Computed values

compound  symmetry  case  functional  computed band gap [eV]  lab value
NaNdS2  R-3m  -1% biaxial strain in the (0001) plane  GGA-PBE  0.4  -
GaGe2SbSe5  P3m1, No. 156  -  LAK  0.0  -
GeSi3O8  P2/m  -  PBE0  6.2  -
ordered Sn0.25Si0.25Ge0.5  P-4m2, No. 115  +2% isotropic strain within the (001) plane  PBE0  0.9  -
O6PbSc2Sn  R3, No. 146  -  HSE  3.5  -
VBr3  -  sheet  HSE  2.3  -
B2NP  P3m1  -  WC  0.2  -
zinc-blende SiGe  F-43m  -  HSE  1.1  Si0.5Ge0.5 (alloy, amorphous): optical gap 1.45 eV (film, hydrogenated a-Si,Ge:H, about 50 at.% Ge, glow discharge, Tauc plot)
AlAs3Ga2  Imm2, No. 44  -1.5% isotropic strain within the (001) plane  GGA-PBE  0.7  -
Al2LaO6Y  I-42m, No. 121  uniaxial [100] strain of -0.8%  HSE06@PBE  5.4  -
MgSnSe2  P4mm  -  HSE06@PBE  0.9  -
BiO6Pb2Ta  Amm2, No. 38  -  GGA-PBEsol  1.5  -